We ran ωB97M-V//ωB97X-D3(BJ) on gaseous CH3CH2CHCH2CHCH2 (remark: not checked against measurements) and found that its adiabatic ionization energy (AIE) is 6.62 eV.
We ran ωB97M-V//ωB97X-D3(BJ) on gaseous CH2NO2 (remark: not checked against measurements) and found that its IP_ad (cation rearranges during geometry optimization) is 9.17 eV.
We ran r2SCAN-D4//ωB97X-D3(BJ) on gaseous TiEtCl (name: chloro(ethyl)titanium) (remark: not checked against measurements) and found that its adiabatic ionization energy (AIE) is 6.77 eV and its EA (vertical) is 0.50 eV.
When gaseous LaCl3 (name: lanthanum trichloride) is calculated with PBE0-D3(BJ)//ωB97X-D3(BJ) (remark: not checked against measurements), the adiabatic ionization energy (AIE) is 9.94 eV, the EA (vertical) is 1.41 eV, the EA_adiab is 1.46 eV and the anion vertical electron detachment energy (VEDE) is 1.62 eV.
When gaseous WO(NH2) (name: amidooxotungsten) is calculated with ωB97M-V//ωB97X-D3(BJ) (remark: not checked against measurements; a ground state's spin is unsure), the adiabatic ionization energy (AIE) is 7.70 eV, the EA_adiab is 1.34 eV and the anion vertical electron detachment energy (VEDE) is 1.41 eV.
When gaseous TiO(OH) (name: hydroxooxotitanium) is calculated with ωB97M-V//ωB97X-D3(BJ) (remark: not checked against measurements), the adiabatic ionization energy (AIE) is 7.23 eV and the EA (vertical) is 0.91 eV.
We ran ωB97M-V//ωB97X-D3(BJ) on gaseous CH3CHNHC(N(CH3)2)NCH(CH3)2 (remark: not checked against measurements) and found that its adiabatic ionization energy (AIE) is 5.45 eV.
We ran PBE0-D3(BJ)//ωB97X-D3(BJ) on gaseous Ni(CO)3 (name: tricarbonylnickel) (remark: the double hybrid and the other functionals disagree) and found that its adiabatic ionization energy (AIE) is 7.85 eV.
When gaseous InH2(NCMe) (name: (acetonitrile)dihydridoindium) is calculated with ωB97M-V//ωB97X-D3(BJ) (remark: not checked against measurements), the adiabatic ionization energy (AIE) is 5.31 eV.
When gaseous TiCl3(StBu) (name: (tert-butanethiolato)trichlorotitanium) is calculated with B2GP-PLYP-D3(BJ)//ωB97X-D3(BJ) (remark: not checked against measurements; the ion is at best metastable), the adiabatic ionization energy (AIE) is 8.97 eV.
When gaseous FeI2 (name: iron diiodide) is calculated with r2SCAN-D4//ωB97X-D3(BJ) (remark: not checked against measurements; a ground state's spin is unsure), the adiabatic ionization energy (AIE) is 8.63 eV.
We ran B2GP-PLYP-D3(BJ)//ωB97X-D3(BJ) on gaseous Ta(NEtMe)2 (name: bis(ethylmethylamido)tantalum) (remark: not checked against measurements; a ground state's spin is unsure) and found that its IP_ad (cation rearranges during geometry optimization) is 5.47 eV.
We ran ωB97M-V//ωB97X-D3(BJ) on gaseous MgBr2 (name: magnesium dibromide) (remark: not checked against measurements) and found that its adiabatic ionization energy (AIE) is 10.39 eV, its EA (vertical) is 0.51 eV, its EA_adiab is 1.07 eV and its anion vertical electron detachment energy (VEDE) is 1.80 eV.
We ran B2GP-PLYP-D3(BJ)//ωB97X-D3(BJ) on gaseous Ga(NHMe) (name: (methylamido)gallium) (remark: not checked against measurements) and found that its adiabatic ionization energy (AIE) is 7.85 eV.
When gaseous ScF3 (name: scandium trifluoride) is calculated with CCSD(T)//ωB97X-D3(BJ), the adiabatic ionization energy (AIE) is 13.32 eV.
When gaseous BH(NHMe)2 (name: bis(methylamino)borane) is calculated with r2SCAN-D4//ωB97X-D3(BJ) (remark: not checked against measurements), the adiabatic ionization energy (AIE) is 7.83 eV.
We ran r2SCAN-D4//ωB97X-D3(BJ) on gaseous GaMeBr2 (name: dibromo(methyl)gallium) (remark: not checked against measurements) and found that its adiabatic ionization energy (AIE) is 9.64 eV, its EA_adiab is 1.36 eV and its anion vertical electron detachment energy (VEDE) is 2.46 eV.
When gaseous Mo(CO)5(CNMe) (name: pentacarbonyl(methyl isocyanide)molybdenum) is calculated with ωB97M-V//ωB97X-D3(BJ) (remark: not checked against measurements; far from the other functionals), the adiabatic ionization energy (AIE) is 7.15 eV.
We ran ωB97M-V//ωB97X-D3(BJ) on gaseous CH3CFCH3 (remark: not checked against measurements) and found that its adiabatic ionization energy (AIE) is 6.97 eV.
We ran ωB97M-V//ωB97X-D3(BJ) on gaseous BCl(OSiMe3) (name: chloro(trimethylsiloxo)boron) (remark: not checked against measurements) and found that its adiabatic ionization energy (AIE) is 5.77 eV.
We ran ωB97M-V//ωB97X-D3(BJ) on gaseous InF3(NCMe) (name: (acetonitrile)trifluoroindium) (remark: not checked against measurements) and found that its adiabatic ionization energy (AIE) is 11.31 eV, its EA (vertical) is 0.02 eV, its AEA (anion consists of loosely bound fragments) is 1.96 eV and its anion vertical detachment energy (anion consists of loosely bound fragments) is 4.23 eV.
We ran r2SCAN-D4//ωB97X-D3(BJ) on gaseous NiOI (name: iodooxonickel) (remark: not checked against measurements; lacks the spin-orbit correction) and found that its IP_ad (cation rearranges during geometry optimization) is 9.72 eV.
When gaseous MoI5 (name: molybdenum pentaiodide) is calculated with r2SCAN-D4//ωB97X-D3(BJ) (remark: not checked against measurements; a ground state's spin is unsure), the IP_ad (cation rearranges during geometry optimization) is 7.90 eV.
We ran r2SCAN-D4//ωB97X-D3(BJ) on gaseous Si(SiH3)3 (name: tris(silyl)silicon) and found that its adiabatic ionization energy (AIE) is 7.40 eV.
When gaseous TiBr (name: titanium monobromide) is calculated with B2GP-PLYP-D3(BJ)//ωB97X-D3(BJ) (remark: not checked against measurements), the adiabatic ionization energy (AIE) is 6.93 eV, the EA (vertical) is 1.12 eV, the EA_adiab is 1.20 eV and the anion vertical electron detachment energy (VEDE) is 1.25 eV.
We ran PBE0-D3(BJ)//ωB97X-D3(BJ) on gaseous GaMe2(nBu) (name: butyldimethylgallium) (remark: not checked against measurements) and found that its adiabatic ionization energy (AIE) is 7.79 eV.
When gaseous BF2(NH3) (name: amminedifluoroboron) is calculated with CCSD(T)//ωB97X-D3(BJ) (remark: not checked against measurements; a structure keeps a stray imaginary mode), the adiabatic ionization energy (AIE) is 5.32 eV.
We ran ωB97M-V//ωB97X-D3(BJ) on gaseous NBr3 (name: nitrogen tribromide) (remark: not checked against measurements) and found that its adiabatic ionization energy (AIE) is 8.99 eV, its EA (vertical) is 1.54 eV and its EA_adiab is 2.43 eV.
We ran ωB97M-V//ωB97X-D3(BJ) on gaseous HfCl2(OSiMe3) (name: dichloro(trimethylsiloxo)hafnium) (remark: not checked against measurements) and found that its IP_ad (cation rearranges during geometry optimization) is 6.46 eV.
We ran CCSD(T)//ωB97X-D3(BJ) on gaseous GaH2(NH2) (name: amidodihydridogallium) (remark: not checked against measurements) and found that its adiabatic ionization energy (AIE) is 9.24 eV.
We ran CCSD(T)//ωB97X-D3(BJ) on gaseous ZrO2 (name: zirconium dioxide) and found that its adiabatic ionization energy (AIE) is 9.10 eV.
When gaseous AsH2Br (name: bromoarsine) is calculated with PBE0-D3(BJ)//ωB97X-D3(BJ) (remark: not checked against measurements), the adiabatic ionization energy (AIE) is 9.56 eV, the EA_adiab is 1.11 eV and the anion vertical electron detachment energy (VEDE) is 2.36 eV.